We ran DFT-r2SCAN on SrLaAg$_2$Ge$_2$ (No. 164) and found that its ρλ figure of merit for c-axis transport is 146.1 10⁻¹⁶ Ω m².